crystal  symmetry  theory  E_f [eV/atom]
garnet-type Ca3Ga2Ge3O12  -  PBEsol  -2.32
CrGaK3N4  #52  r2SCAN  -0.40
K2NiS2  #71  r2SCAN  -1.03
BInTi  #187  PBEsol  -0.62
HoOsRe3Sc  #160  r2SCAN  -0.31
C9Cs2  #191  r2SCAN+rVV10  -0.02
CsLiO  #62  optB86b-vdW  -1.53
AlIr2Ti  #139  r2SCAN  -1.01
LaNb2O6  #12  r2SCAN  -3.14
CNb2Pb2  #164  r2SCAN  -0.25
AuCa2N  #166  r2SCANh  -0.88
Pt5Au  Pmmn  r2SCAN  0.02